Computed values

Calculations on Pd_2/ML-MoTe2 (ML = monolayer) (most stable flat-lying geometry) with r²SCAN+rVV10 yield a minimum Pd-Pd interatomic distance in the cluster of 2.62 Å, a nearest-neighbour distance to surface Te of 2.50 Å, a net atomic charge summed over the cluster, Bader method of -0.30 e, a cluster net spin magnetic moment from Hirshfeld analysis of 0.0 μB and an E_adh (vs. isolated cluster at its as-adsorbed geometry, positive if bound) of 4.09 eV.
With r²SCAN+rVV10, we obtain for Pd_2 cluster on β-Si3N4(10-10) with 4.5 NH2 and 4.5 NH groups per nm² (most stable flat-lying geometry) a minimum Pd-Pd interatomic distance in the cluster of 2.68 Å, a nearest-neighbour distance to surface N of 2.16 Å, a net atomic charge summed over the cluster, Bader method of -0.19 e, a cluster net spin magnetic moment from Hirshfeld analysis of 0.0 μB and an E_adh (vs. isolated cluster at its as-adsorbed geometry, positive if bound) of 2.88 eV.